substitutional Ga at a site 1.5 Å below the W(100) surface
functional: rev-vdW-DF2
remark: this method missed its lab check on pure metals
formation energy of substitutional Ga at the W site relative to GaH3(g) − 3/2 H2(g) and W(s): -0.58 eV
segregation energy ΔE_seg referenced to a like site 4.6 Å beneath the surface (negative values favour this site): -0.19 eV

substitutional sodium on an tantalum site in a-Ta50N32O18, average over sites
functional: PBEsol on r2SCAN geometries
remark: not checked against measurements; a learned potential made the glass
substitutional defect formation energy (bulk Na and bulk Ta reservoirs): 1.42 eV